vdW-DF2 predicts that the (0001) surface of AuAl (P6₃/mcm) (9.5 Å thick film) has a D(E) averaged from about 0.2 eV below to about 0.2 eV above EF of 0.304 states/eV per atom.
DFT-PBEsol predicts that the (111) surface of Sc₆Sn₂O (Fm3̄m) (15.3 Å thick film) has a D(E) averaged from about 0.2 eV below to about 0.2 eV above EF of 1.277 states/eV per atom.
DFT-PBEsol predicts that the (100) surface of YPd₅Al₂ (I4/mmm) (6.1 Å thick film) (remark: doubtful) has a D(E) averaged from about 0.2 eV below to about 0.2 eV above EF of 0.320 states/eV per atom.
DFT (r2SCAN) predicts that Pd3Ag4 (Immm) has a D(E) averaged from about 0.2 eV below to about 0.2 eV above EF of 0.327 states/eV per atom.
hybrid DFT (HSE06) predicts that the (0001) surface of Au₆GeBi₂ (P3̄m1) (12.3 Å thick film) (remark: doubtful) has a D(E) averaged from about 0.2 eV below to about 0.2 eV above EF of 0.259 states/eV per atom.
DFT (r2SCAN) gives RuIr (P3̄m1) a D(E) averaged from about 0.2 eV below to about 0.2 eV above EF of 0.846 states/eV per atom and an avg. Fermi velocity vF of 5.378 10⁵ m/s.
DFT (LDA) gives the (110) surface of HfTiMoCo (F4̄3m) (4.4 Å thick film) a D(E) averaged from about 0.2 eV below to about 0.2 eV above EF of 1.193 states/eV per atom.
hybrid DFT (HSE06) gives YRhPdIn (F4̄3m) a D(E) averaged from about 0.2 eV below to about 0.2 eV above EF of 0.552 states/eV per atom and an avg. Fermi velocity vF of 5.961 10⁵ m/s.
WC gives the (010) surface of Ag₂CuZn₃ (Cmmm) (12.6 Å thick film) a D(E) averaged from about 0.2 eV below to about 0.2 eV above EF of 0.268 states/eV per atom.
DFT (LDA) gives the (110) surface of Y₂ZnIn (Fm3̄m) (7.7 Å thick film) (remark: doubtful) a D(E) averaged from about 0.2 eV below to about 0.2 eV above EF of 0.903 states/eV per atom.
hybrid DFT (HSE06) predicts that RuCo3 (P-3m1) has a D(E) averaged from about 0.2 eV below to about 0.2 eV above EF of 0.446 states/eV per atom, a spin polarization ratio near the Fermi energy of -20.37 % and a highest spin magnetic moment among all atomic sites of 2.182 Bohr magnetons.
hybrid DFT (HSE06) predicts that the (100) surface of CaPdCd (Pnma) (10.8 Å thick film) has a D(E) averaged from about 0.2 eV below to about 0.2 eV above EF of 0.421 states/eV per atom.
HSE03 gives the (010) surface of Pd₅NiGeSi₂ (Amm2) (5.6 Å thick film) a D(E) averaged from about 0.2 eV below to about 0.2 eV above EF of 0.251 states/eV per atom.
v2-sregTM predicts that the (11-20) surface of TiPt3Si6 (P3m1) (5.7 Å film) has a D(E) averaged from about 0.2 eV below to about 0.2 eV above EF of 0.435 states/eV per atom.
DFT-PBEsol predicts that Ir₄Rh₃ (I4/mmm) has a D(E) averaged from about 0.2 eV below to about 0.2 eV above EF of 0.985 states/eV per atom.
HSE03 predicts that the (010) surface of Pt₆Ge₃Si (Amm2) (7.0 Å thick film) has a D(E) averaged from about 0.2 eV below to about 0.2 eV above EF of 0.415 states/eV per atom.